First-principles data

When defect chalcopyrite HgGa2Se4 in I-4 (-2% biaxial strain in the (110) plane) is calculated with PBEsol, the volume per atom is 24.8 Å3/atom.
We ran PET-OMat-S (machine-learned potential) on As2 Ga1 In1 in P3m1 ((0001) in-plane biaxial strain of -1%) and found that its volume per atom is 26.3 Å3/atom.
When YRh2Si2 in I4/mmm (at 2 GPa) is calculated with PBEsol (remark: without LO-TO splitting), the highest phonon wavenumber at q = 0 (without LO–TO splitting) is 472 1/cm.
When Pt2Ni2SiGe3 in Pm is calculated with PBE, the average DOS within approximately ±0.2 eV of the Fermi level is 0.393 states/eV per atom.
When Al2 Mn2 O9 Sb2 in Pbam is calculated with r2SCAN, the maximum site-projected spin moment is 3.810 μ_B.
When Cu3 Mn3 P2 Sb1 in P-6 is calculated with MACE-MPA-0 (machine-learned potential) (remark: not the ground state), the wavenumber of the lowest-lying optical phonon at the Brillouin zone centre (negative if imaginary) is 75.44 1/cm.
When Pb1 S2 Sb1 in P63/mmc is calculated with r2SCAN (remark: doubtful), the average DOS within approximately ±0.2 eV of the Fermi level is 0.286 states/eV per atom.
When Mg1 S2 Sr1 in P4/mmm is calculated with AM05, the orientationally averaged effective hole mass (harmonic average) is 0.446 mₑ, the isotropic shear modulus μ (Hill approximation) is 38.14 GPa, the E_Hill is 94.03 GPa, the c11 is 107.2 GPa and the c12 is 44.12 GPa.
We ran GW (G0W0 from PBE) on delafossite CuAlO2 in R-3m and found that its calculated bandgap is 1.46 eV.
When an atomically thin sheet of S1 Se1 Zr1 is calculated with LAK (remark: doubtful), the conduction band minimum below the vacuum level is 5.07 eV.
We ran LDA on Al2 In2 N3 Sb1 in P3m1 and found that its E_form is -0.68 eV/atom.
When wurtzite aluminium antimonide is calculated with PBEsol (remark: doubtful), the average high-frequency dielectric constant is 11.71. When AlSb (cubic, F-43m) is measured, the electronic permittivity is 9.88.
When Sc2 Si2 Sr1 in P4mm is calculated with RPBE (remark: doubtful: it includes the strain energy of another functional's geometry), the E_form is -0.34 eV/atom.
We ran SCAN on Ca1 H4 Mg1 in P21/m ((010) in-plane biaxial strain of -0.75%) and found that its calculated bandgap is 2.76 eV.
We ran r2SCAN on C3 Nb4 Ta2 in C2/m and found that its E_form is -0.66 eV/atom.
We ran PBEsol on C4 Nb1 Ti3 in Pmmm ((001) in-plane biaxial strain of +1.2%) and found that its largest Ti–ligand distance in the first coordination shell is 2.194 angstrom and its (001) out-of-plane strain is -0.638 %.
When MgZnO2 in P3m1 (+2% uniaxial strain along [0001], other dimensions held) is calculated with PET-OMAD-S+D3(BJ) (machine-learned potential), the energy relative to the unstrained structure is 2.525 meV per atom and the axial stress under uniaxial loading (tensile positive) is 3.519 GPa.
We ran PBE on elemental manganese in Im-3m (at 6 GPa) and found that its average DOS within approximately ±0.2 eV of the Fermi level is 1.996 states/eV per atom, its average Fermi velocity is 2.766 10⁵ m/s, its spin polarization near EF is 46.13 % and its maximum site-projected spin moment is 0.745 μ_B. Measurements on Mn (α, I-43m) at ambient pressure find an ordered moment of 2.32 μB (for Mn, site I, noncollinear antiferromagnetic state, Freeman-Watson form factor, neutron diffraction).
When Mg2AgCd in Fm-3m (at 4 GPa) is calculated with PET-MAD-S 1.6 (machine-learned potential) (remark: without LO-TO splitting), the highest phonon wavenumber at q = 0 (without LO–TO splitting) is 251 1/cm.
We ran LDA on WNb6 in Fmmm and found that its average DOS within approximately ±0.2 eV of the Fermi level is 1.184 states/eV per atom.
When La3Ta2N3O4 in I-4m2 (-0.75% uniaxial strain along [110]) is calculated with r2SCAN, the average strain perpendicular to the loading direction is 0.256 %.
We ran r2SCAN on PdNiGeSi in Pmn21 and found that its average DOS within approximately ±0.2 eV of the Fermi level is 0.263 states/eV per atom.
When N4 Nb2 Ta1 Zr1 in R-3m (at 8 GPa) is calculated with PBEsol, the dilatation ΔV/V is -2.360 %.
We ran PBE on Ge3 Si2 Sn3 in P3m1 (at 6 GPa) and found that its dilatation ΔV/V is -9.637 %.
We ran SevenNet-l3i5 (machine-learned potential) on C4 Ti1 V1 Zr2 in Pmmm (+3% strain along [100], no Poisson relaxation) and found that its energy relative to the unstrained structure is 13.45 meV per atom and its axial stress under uniaxial loading (tensile positive) is 12.10 GPa.
We ran LDA on As1 Cl1 Fe1 Zn1 in Cm ((001) in-plane biaxial strain of -2.4%) and found that its maximum site-projected spin moment is 3.102 μ_B.
When Al1 Bi2 In1 in P-4m2 ((001)-plane biaxial strain: +2.4%, cell clamped out of plane) is calculated with HSE06, the calculated bandgap is 0.00 eV.
When As1 B1 Ga1 N1 in P-6m2 is calculated with LDA, the E_form is 0.10 eV/atom.
We ran MS2 on Fe1 H1 O2 in P-1 (at 6 GPa) and found that its maximum site-projected spin moment is 3.918 μ_B. As measured, Fe1 H1 O2 (goethite, Pnma) at ambient pressure has an ordered moment of 3.8 μB (for Fe).
When As1 Ga1 In3 P1 Sb2 in Pmm2 (ε_[001] = -2%, uniaxial) is calculated with PET-OMat-S (machine-learned potential), the wavenumber of the lowest-lying optical phonon at the Brillouin zone centre (negative if imaginary) is 43.59 1/cm.
When ruthenia in P42/mnm (at 3 GPa) is calculated with WC, the average DOS within approximately ±0.2 eV of the Fermi level is 0.536 states/eV per atom.
We ran PBE on Fe1 O6 Os1 Sr2 in Fm-3m ((111)-plane biaxial strain: +3%, cell clamped out of plane) (remark: doubtful) and found that its average DOS within approximately ±0.2 eV of the Fermi level is 0.546 states/eV per atom, its spin polarization near EF is 39.92 % and its mean in-plane stress (negative in compression) is 8.671 GPa.